Computed values

orthorhombic TiSi (space group Pnma, orthorhombic), Ti randomly substituted for Si, 6.2 per 100 lattice sites, or 12% of the Si sites, begun with parallel moments
functional: r2SCAN on PBEsol geometries
remark: this functional tends to overestimate metals' moments; relaxed without spin
density of states at the Fermi level: 0.53 states/(eV atom)

reactant-side complex in the gas-phase protolytic ligand exchange ZrF$_{4}$ + (CH$_{3}$)$_{3}$CNH$_{2}$ → Zr((CH$_{3}$)$_{3}$CNH)F$_{3}$ + HF, singlet
functional: PBE0-D3(BJ)//ωB97X-D3(BJ)
remark: not checked against measurements
enthalpy relative to the separated reactants at 298 K: -101.4 kJ mol⁻¹

the gas-phase dissociation V(tBu)Cl3 → VCl3 + tBu
functional: B2GP-PLYP-D3(BJ)//ωB97X-D3(BJ)
remark: not checked against measurements; spin-contaminated
bond dissociation energy (BDE) at 0 K: 1.48 eV

hexagonal GaN, Cd at the Ga position complexed with Al at the Ga position, charge 0, spin 1/2, about Cs symmetry, nucleus: N with 3 Ga at 1.94 to 1.95 Å and 1 Cd at 2.26 Å, with the most spin
functional: DD-PBE0 on HSE06 geometries
isotropic hyperfine parameter A$_{iso}$ of ¹⁴N: 17.6 MHz
axial part b of the ¹⁴N hyperfine interaction (A∥ = a$_{iso}$ + 2b): 24.9 MHz
quadrupolar coupling constant C$_{Q}$ for nitrogen-14: 3.33 MHz
spin-up minus spin-down electron count in the atom's Voronoi cell: 0.512 electrons